{"compound": "gaseous ReH3", "system": "name: rhenium trihydride", "method": "ωB97X-D3(BJ)", "remark": "a ground state's spin is unsure", "shortest Re-H distance (center to ligand) [Å]": 1.680, "longest Re-H distance (center to ligand) [Å]": 1.770, "smallest H-Re-H angle [degrees]": 83, "largest H-Re-H angle [degrees]": 139}